Simulation summary

rhombohedral Pd3Ni3In14 (R3m), thallium at the indium position (next to 4 In and 3 Ni), 1/28 substitution
functional: r2SCAN+SOC
D(E) averaged from about 0.4 eV below to about 0.4 eV above E_F: 0.258 states/eV per atom

monoclinic Ge5Si2C (Pm)
functional: GFN1-xTB (tight binding)
D(E) averaged from about 0.4 eV below to about 0.4 eV above E_F: 0.161 states/eV per atom

tetragonal Mg2Si (P4/nmm), neutral magnesium-on-silicon antisite, 24-atom supercell
functional: DFT-PBEsol
remark: doubtful
D(E) averaged from about 0.4 eV below to about 0.4 eV above E_F: 0.338 states/eV per atom

monoclinic TiAu4 (C2/m), antimony at the gold position, 1/24 substitution
functional: HISS
D(E) averaged from about 0.4 eV below to about 0.4 eV above E_F: 0.374 states/eV per atom

tetragonal TiRu3RhAl3 (P4mm)
functional: DFT-HSE06
D(E) averaged from about 0.4 eV below to about 0.4 eV above E_F: 0.336 states/eV per atom

hexagonal PdGaO2 (P63/mmc), neutral vacant gallium site, 32-atom supercell
functional: DFT-r2SCAN
D(E) averaged from about 0.4 eV below to about 0.4 eV above E_F: 0.446 states/eV per atom

tetragonal MgTi2O4 (I41/amd), copper at the magnesium position, 1/4 substitution
functional: DFT-PBEsol
D(E) averaged from about 0.4 eV below to about 0.4 eV above E_F: 0.536 states/eV per atom

FeSi-type PtAl, gold at the platinum position, 1/32 substitution
functional: rev-vdW-DF2
D(E) averaged from about 0.4 eV below to about 0.4 eV above E_F: 0.163 states/eV per atom

hexagonal Hf6VSb2 (P-62m)
functional: WC
D(E) averaged from about 0.4 eV below to about 0.4 eV above E_F: 0.763 states/eV per atom

orthorhombic Sc2CoAs (Amm2), phosphorus at the arsenic position, 1/6 substitution
functional: DFT-r2SCAN
D(E) averaged from about 0.4 eV below to about 0.4 eV above E_F: 0.680 states/eV per atom

tetragonal Cr2NiB2 (P4/mbm), neutral boron-on-nickel antisite, 40-atom supercell
functional: DFT-r2SCAN
D(E) averaged from about 0.4 eV below to about 0.4 eV above E_F: 0.680 states/eV per atom

Ba2UCoO6 (Fm-3m)
functional: DFT-PBEsol
remark: doubtful
D(E) averaged from about 0.4 eV below to about 0.4 eV above E_F: 0.498 states/eV per atom
spin polarization around the Fermi energy: -63.00 %